Simulation summary

bare TiN(100) surface, bis(acetylacetonato)dioxomolybdenum adsorbed on a full inhibitor layer of aniline (bound by aniline → C6H6N* + ½ H2; 4.5 per nm²), 1.78 nm² surface unit cell; r2SCAN+rVV10 (remark: its electronic state is in doubt); nearest-neighbor distance from the molecule's C to inhibitor H: 2.47 angstrom; elevation of the precursor's Mo above the highest non-hydrogen atom of the undisturbed layer: 3.5 angstrom; Bader charge of the adsorbate: -0.02 e
clean copper (100) surface, tricarbonyl(trimethylenemethane)ruthenium adsorbed on a full inhibitor layer of butanethiol (bound by BuSH → C4H9S* + ½ H2; 5.9 per nm²), 1.01 nm² surface unit cell; r2SCAN+rVV10; nearest-neighbor distance from the molecule's C to inhibitor H: 2.74 angstrom; elevation of the precursor's Ru above the highest non-hydrogen atom of the undisturbed layer: 3.4 angstrom; Bader charge of the adsorbate: -0.01 e